We ran HSE06 on ScGe2BiTe5 (space group P3m1) (-1% biaxial strain in the (0001) plane) and found that its theoretical smallest direct gap is 1.005 eV. We ran PET-MAD-S 1.6 (machine-learned potential) on In2Bi3Sb (space group P-6m2) (-1.5% uniaxial strain along [0001]) and found that its volume is 30.0 Å³/atom. We ran SevenNet-0 (machine-learned potential) on trigonal Ni2Cu7Sn3 (space group P3m1) and found that its formation energy is -0.02 eV/atom. We ran HSE06 on tetragonal Fe2GaSi (space group P4/mmm) and found that its density of states within about 0.2 eV of the Fermi level is 0.232 states/eV per atom and its largest spin moment on one atom is 0.003 μB. When Cr2B (space group I4/mcm) (at 1.5 GPa) is calculated with LDA, the density of states within about 0.2 eV of the Fermi level is 0.851 states/eV per atom. When Sc5MnPd4 (space group P4/mmm) (spins alternating (110) planes) is calculated with r2SCAN, the net magnetic moment is 0.00 μB/atom. When rhombohedral RuCo3GeSi3 (space group R3) (-2% biaxial strain in the (0001) plane) is calculated with PBEsol, the density of states within about 0.2 eV of the Fermi level is 0.578 states/eV per atom, the spin polarisation near the Fermi level is -30.00 %, the largest spin moment on one atom is 0.268 μB, the energy relative to the unstrained cell is 11.29 meV/atom and the mean in-plane stress, positive in tension is -8.091 GPa. We ran r2SCAN+D3(BJ) on Na6H4ClF (space group C2/m) and found that its formation energy is -1.03 eV/atom. We ran PBEsol on tetragonal As2O2Se (space group I4/mmm) and found that its volume is 13.9 Å³/atom. When tetragonal Nb6MoPd (space group I4/mmm) (-1% biaxial strain in the (110) plane) is calculated with MACE-MPA-0 (machine-learned potential), the energy relative to the unstrained cell is 3.157 meV/atom and the mean in-plane stress, positive in tension is -2.931 GPa. When tetragonal Nb2Co3Al (space group P4/mmm) is calculated with PBEsol (remark: without LO-TO splitting), the highest zone-center phonon frequency is 353 cm-1. When C3H5N9 (space group P-1) is calculated with HSE06+D3, the lattice constant a is 4.889 Å, the lattice constant b is 5.879 Å, the lattice constant c is 12.11 Å, the density is 1.660 g/cm³, the mean distance to the nearest neighbour is 1.186 Å and the shortest distance from N to its first shell of neighbours is 1.017 Å. When orthorhombic Rb2Pt3S4 (space group Fmmm) is calculated with HSE06@PBE, the theoretical smallest direct gap is 2.555 eV. We ran PBEsol+D3(BJ) on tetragonal BaCaSb (space group P4/nmm) and found that its lowest optical phonon at the zone centre (negative if imaginary) is 41.32 cm⁻¹. When tetragonal Co4Au5 (space group I4/mmm) is calculated with SevenNet-0 (machine-learned potential), the volume is 15.4 Å³/atom. We ran rVV10 on orthorhombic CdSnSSe (space group Pmm2) and found that its theoretical band gap is 0.00 eV.